First-principles data

Task: estimate the r2SCAN result for the Cu2Lu2O5 (100) surface (No. 33) (outermost layer a half-occupied layer of O, subsurface Cu, Lu, a half-occupied layer of O, O, 2 O, Lu, Cu, Cu, Lu, 2 O, O, 2 O, Lu, Cu, Cu, Lu, 2 O, O, 2 O, Lu, Cu, Cu, Lu, 2 O and O).
Answer: surface energy σ 1.37 J/m²

Q: What does r2SCAN+rVV10 give for the GdKS2 (10-11) surface (No. 166) (outermost layer a half-occupied layer of K, subsurface S)?
A: The surface energy σ is 0.77 J/m².

Task: estimate the r2SCAN result for the (11-20) surface of AgAsSe2 (R-3m) (ending in AgAsSe2 over AgAsSe2).
Answer: surface energy σ 0.34 J/m²

Q: What does r2SCAN give for the OSi14Sr13 (001) surface (No. 12) (outermost layer a half-occupied layer of SrO, subsurface Si)?
A: The surface energy σ is 0.75 J/m².

Task: estimate the r2SCAN result for the K2Mo2O7 (100) surface (No. 2) (outermost layer O, subsurface O and O).
Answer: surface energy σ 0.32 J/m²

Task: estimate the r2SCAN result for the Al2CoNi (100) surface (No. 123) (outermost layer a half-occupied layer of Al, subsurface CoNi).
Answer: surface energy σ 2.76 J/m²

Q: What does r2SCAN give for the Ho2S4Zn (001) surface (No. 62) (outermost layer Zn, subsurface a half-occupied layer of S, S and 4 Ho)?
A: The surface energy σ is 0.76 J/m².

Task: estimate the r2SCAN result for the PtRh2Zr (001) surface (No. 123) (outermost layer a half-occupied layer of Rh, subsurface ZrPt).
Answer: surface energy σ 2.64 J/m²

Q: What does r2SCAN give for the CCo3Sc (110) surface (No. 221) (outermost layer a half-occupied layer of Co, subsurface ScCoC)?
A: The surface energy σ is 2.51 J/m².

Q: What does r2SCAN give for the Cl3NdO12 (11-20) surface (No. 176) (outermost layer O, subsurface 2 O, a half-occupied layer of Cl2O2, 2 O, Cl, 2 O and Cl)?
A: The surface energy σ is 0.18 J/m².

Q: What does r2SCAN give for the orthorhombic Co2P (100) surface (outermost layer Co, subsurface Co, P, P, Co, Co and Co)?
A: The surface energy σ is 1.94 J/m².

Task: estimate the r2SCAN+rVV10 result for the LiSbSr (101) surface (No. 62) (outermost layer Li, subsurface Sb).
Answer: surface energy σ 0.82 J/m²

Q: What does r2SCAN give for the FeSb2Ti5 (100) surface (No. 140) (outermost layer Ti, subsurface Sb)?
A: The surface energy σ is 1.22 J/m².

Q: What does r2SCAN give for the Mg2PdSr (001) surface (No. 63) (outermost layer Mg, subsurface SrPd)?
A: The surface energy σ is 0.75 J/m².

Q: What does r2SCAN give for the Ni3P2 (201) surface (No. 12) (outermost layer Ni, subsurface P)?
A: The surface energy σ is 0.95 J/m².

Q: What does r2SCAN give for the HoSe2 (111) surface (No. 129) (outermost layer Ho, subsurface Se)?
A: The surface energy σ is 0.44 J/m².

Q: What does r2SCAN give for the (110) surface of elpasolite Rb2NaYF6 (Fm-3m) (ending in half a plane of F over Rb2NaYF2)?
A: The surface energy σ is 0.40 J/m².

Q: What does r2SCAN give for the Pd2Si3Y3 (100) surface (No. 63) (outermost layer Pd2Si3Y3, subsurface Pd2Si3Y3)?
A: The surface energy σ is 1.73 J/m².

Q: What does r2SCAN give for the GdNiO3 (100) surface (No. 62) (outermost layer 2 O, subsurface Gd)?
A: The surface energy σ is 1.45 J/m².

Q: What does r2SCAN give for the AuInSr (001) surface (No. 62) (outermost layer In, subsurface Au)?
A: The surface energy σ is 0.85 J/m².

Task: estimate the r2SCAN result for the AlGa2Nb (112) surface (No. 119) (outermost layer AlGa2Nb, subsurface AlGa2Nb).
Answer: surface energy σ 1.56 J/m²

Task: estimate the r2SCAN result for the (001) surface of Y2Mg3Ag2 (C2/m) (ending in Mg over Y).
Answer: surface energy σ 1.00 J/m²

Q: What does r2SCAN give for the Ni2Si2Zr (101) surface (No. 139) (outermost layer a half-occupied layer of Zr, subsurface Ni)?
A: The surface energy σ is 2.35 J/m².

Q: What does r2SCAN give for the O12Y4Zr3 (01-2) surface (No. 2) (outermost layer 3 O, subsurface O)?
A: The surface energy σ is 0.99 J/m².

Task: estimate the r2SCAN result for the Mg8Pd (101) surface (No. 139) (outermost layer 3 Mg, subsurface Mg2Pd).
Answer: surface energy σ 0.90 J/m²

Q: What does r2SCAN give for the MnSiZr (101) surface (No. 62) (outermost layer ZrSi, subsurface Zr)?
A: The surface energy σ is 2.20 J/m².

Q: What does r2SCAN give for the (010) surface of Sr2P2S6 (P21/c) (ending in S over S)?
A: The surface energy σ is 0.38 J/m².

Q: What does r2SCAN give for the MoSi2-type CuHf2 (101) surface (No. 139) (outermost layer a half-occupied layer of Cu, subsurface Hf)?
A: The surface energy σ is 2.20 J/m².

Q: What does r2SCAN give for the Al2CoZr6 (10-10) surface (No. 189) (outermost layer Zr, subsurface Al)?
A: The surface energy σ is 1.79 J/m².

Q: What does r2SCAN give for the normal spinel Mg2O4Ti (100) surface (outermost layer a half-occupied layer of Mg2O4, subsurface Ti)?
A: The surface energy σ is 1.54 J/m².

Task: estimate the r2SCAN result for the Rh3Ti4V (001) surface (No. 139) (outermost layer a half-occupied layer of Rh, subsurface 2 Ti).
Answer: surface energy σ 2.27 J/m²

Task: estimate the r2SCAN result for the AsPSiZn (001) surface (No. 24) (outermost layer a half-occupied layer of As, subsurface ZnSi).
Answer: surface energy σ 1.05 J/m²